According to r2SCAN, of the electrons alone, at long wavelengths, Cs3Sc(PO4)2 (#164) has a refractive index anisotropy (Δn) of 0.064 and a RI of 1.737.